Calculated properties

PET-MAD-S 1.6 (machine-learned potential) run on rhombohedral ZnSiAs2 (space group R3m), +2% equibiaxial strain in (11-20) (remark: without LO-TO splitting) finished: ω_max(Γ) = 434 1/cm
DFT-HSE06 run on cubic RhPd3 (space group Pm-3m) (remark: without LO-TO splitting) finished: ω_max(Γ) = 231 1/cm
r2SCAN+D4 run on rhombohedral Ba4SSe3 (space group R-3m) (remark: without LO-TO splitting) finished: ω_max(Γ) = 215 1/cm
DFT-r2SCAN run on monoclinic Pt3Ir6ZrHf2 (space group C2/m) (remark: without LO-TO splitting) finished: ω_max(Γ) = 214 1/cm